Simulation summary

Calculations on HfPd7Sb2 in #139 with r2SCAN yield a volume-normalized absorption cross section of a small nanosphere in water (400–700 nm) of 13 μm²/μm³ and a volume-normalized absorption cross section of a small nanosphere in water (700–1350 nm) of 4.5 μm²/μm³.

Calculations on CaRu2Al2B in #123 with r2SCAN yield a product of resistivity and electron mean free path along the least favourable axis of 16.5 ×10⁻¹⁶ Ω m².

With r²SCAN+U+rVV10, we obtain for RbPbCoCl5 in #15 a Co 3d-band center vs. VBM (occupied states) of -3.25 eV, a Cl 3p electron count per atom (filled states) of 5.6 and a Cl 3p-band center vs. VBM (occupied states) of -2.02 eV.

Calculations on Ag5Cl2F3 in C2/m with r2SCAN yield an Ag 4d electron count per atom (filled states) of 9.9, an Ag 4d-band center vs. VBM (occupied states) of -1.85 eV, a Cl 3p electron count per atom (filled states) of 5.5, a Cl 3p-band center vs. VBM (occupied states) of -3.59 eV, a F 2p electron count per atom (filled states) of 5.7 and a F 2p-band center vs. VBM (occupied states) of -3.89 eV.

Calculations on Na4CuAuP2 in C2/m with r2SCAN yield a magnitude of the Cu quadrupole coupling constant of 47.1 MHz, a highest Cu NQR frequency of 24.2 MHz, a principal EFG component Vzz at the P site of 3.15 ×10²¹ V/m² and an EFG asymmetry parameter η at the P site of 0.13.

With r2SCAN, we obtain for Sr8Mg in I4/mmm a magnetic moment of 0.00 μ_B/atom.

Calculations on NaLaCr2O8 in #119 with r2SCAN yield an E_hull of 0.0 meV atom⁻¹, a cohesive energy per atom of 5.30 eV atom⁻¹ and a density of 3.75 g/cm3.

Calculations on BiPtTe in #156 with r²SCAN+rVV10 yield a volume-normalized absorption cross section of a small nanosphere in water (400–700 nm) of 13 μm²/μm³ and a volume-normalized absorption cross section of a small nanosphere in water (700–1350 nm) of 5.3 μm²/μm³.

With r2SCAN, we obtain for Ru5Rh in #8 a single-crystal elastic constant C11 of 612 GPa, a single-crystal elastic constant C12 of 188 GPa, a single-crystal elastic constant C13 of 219 GPa, a single-crystal elastic constant C22 of 590 GPa, a single-crystal elastic constant C23 of 196 GPa and a single-crystal elastic constant C33 of 566 GPa.

With r2SCAN, we obtain for Pa3Hg in P4/mmm a DOS at the Fermi level of 1.69 per eV per atom.

Calculations on LiCdSbF6 in #149 with r2SCAN yield a conduction-band density-of-states effective mass of 0.76 m0, a 300 K effective density of conduction-band states NC of 1.7e+19 cm^-3, an energy offset of the second conduction band from the first of 1.71 eV, a mh of 1.4 m0, an effective hole mass for density of states calculations of 2.1 m0 and a valence band effective density of states Nv at 300 K of 7.9e+19 cm^-3.

With r²SCAN+rVV10, we obtain for NbW3Te6Se2 in #25 an Im ε_inter at ħω = 3 eV of 11 and an Im ε_inter at ħω = 5 eV of 13.